DFT results

formula & symmetry & method & result \\
\hline
tetragonal Nb3 Pt1 Rh2 & P4/mmm, no. 123 & r2SCAN & resistivity times mean free path along worst axis 8.99 ×10⁻¹⁶ Ω m² \\
orthorhombic B1 Np1 O1 P1 & Pmc2$_{1}$, no. 26 & r2SCAN & resistivity times mean free path along worst axis 367 ×10⁻¹⁶ Ω m² \\
Ba3Mg4Ag2 & C2/m & r2SCAN & resistivity times mean free path along worst axis 32.4 ×10⁻¹⁶ Ω m² \\
orthorhombic Ag1 Cl4 K1 Tl1 & Cmcm, no. 63 & r2SCAN+rVV10 & resistivity times mean free path along worst axis 326 ×10⁻¹⁶ Ω m² \\
tetragonal Ga1 In8 La2 & P4/mmm, no. 123 & r2SCAN & resistivity times mean free path along worst axis 18.0 ×10⁻¹⁶ Ω m² \\
trigonal Ag2 Cl9 Hg1 Rb3 & P$\bar{3}$m1, no. 164 & r2SCAN+rVV10 & resistivity times mean free path along worst axis 50.3 ×10⁻¹⁶ Ω m² \\
rhombohedral Co4 Ga3 Nb1 & R$\bar{3}$m, no. 166 & r2SCAN & resistivity times mean free path along worst axis 33.3 ×10⁻¹⁶ Ω m²; spin polarisation of current 51 % \\
hexagonal Ag1 Dy1 Mg1 & P$\bar{6}$2m, no. 189 & r2SCAN & resistivity times mean free path along worst axis 25.4 ×10⁻¹⁶ Ω m² \\
triclinic Cu13 Si2 & P$\bar{1}$, no. 2 & r2SCAN & resistivity times mean free path along worst axis 11.9 ×10⁻¹⁶ Ω m² \\
ZrNiZn5 & P4/mmm & r2SCAN & resistivity times mean free path along worst axis 15.0 ×10⁻¹⁶ Ω m² \\
Y3Pd5 & P-62m & r2SCAN & resistivity times mean free path along worst axis 24.9 ×10⁻¹⁶ Ω m² \\
orthorhombic ordered ScIn$_{1.5}$Al$_{0.5}$ & Cmmm, no. 65 & r2SCAN & resistivity times mean free path along worst axis 20.8 ×10⁻¹⁶ Ω m² \\
MgIn4Sn4 & I4/mmm & r2SCAN & resistivity times mean free path along worst axis 11.2 ×10⁻¹⁶ Ω m² \\
monoclinic Ca3 Pt1 Sr1 & Cm, no. 8 & r2SCAN & resistivity times mean free path along worst axis 50.5 ×10⁻¹⁶ Ω m² \\
tetragonal Ba2 In1 Ir3 Sn4 & P$\bar{4}$m2, no. 115 & r2SCAN & resistivity times mean free path along worst axis 40.5 ×10⁻¹⁶ Ω m² \\
orthorhombic ordered Cu$_{3}$In$_{0.5}$Al$_{0.5}$ & Pmm2, no. 25 & r2SCAN & resistivity times mean free path along worst axis 8.88 ×10⁻¹⁶ Ω m² \\
orthorhombic Bi1 Pd2 Sb1 & Pbcm, no. 57 & r2SCAN & resistivity times mean free path along worst axis 13.6 ×10⁻¹⁶ Ω m² \\
tetragonal Ge4 La2 Rh1 Zn3 & P$\bar{4}$m2, no. 115 & r2SCAN & resistivity times mean free path along worst axis 25.0 ×10⁻¹⁶ Ω m² \\
Pd14AuSn & Amm2 & r2SCAN & resistivity times mean free path along worst axis 17.9 ×10⁻¹⁶ Ω m²; spin polarisation of current 14 % \\
RuPd & P4/nmm & r2SCAN & resistivity times mean free path along worst axis 11.2 ×10⁻¹⁶ Ω m² \\
orthorhombic Ag2 Au1 Ba2 & Amm2, no. 38 & r2SCAN & resistivity times mean free path along worst axis 33.2 ×10⁻¹⁶ Ω m² \\
tetragonal Mg2 Ni2 Y1 & I4/mmm, no. 139 & r2SCAN & resistivity times mean free path along worst axis 12.0 ×10⁻¹⁶ Ω m² \\
hexagonal La5 Sn3 Zn1 & P6$_{3}$/mcm, no. 193 & r2SCAN & resistivity times mean free path along worst axis 66.3 ×10⁻¹⁶ Ω m²; spin polarisation of current 54 % \\
orthorhombic Al1 Ca1 Ga1 Ir1 & Cmc2$_{1}$, no. 36 & r2SCAN & resistivity times mean free path along worst axis 39.4 ×10⁻¹⁶ Ω m² \\